{"formula": "CaCu2Ga", "sg": "R-3m", "xc": "r2SCAN", "N(E) within ~0.2 eV of EF [states/eV per atom]": 0.391, "⟨vF⟩ [10⁵ m/s]": 7.649, "arithmetic mean of the Voigt and Reuss shear moduli [GPa]": 33.22, "isotropic Young's modulus in the Voigt–Reuss–Hill (VRH) scheme [GPa]": 84.85, "elastic constant C11 [GPa]": 168.8, "elastic constant C12 [GPa]": 56.93}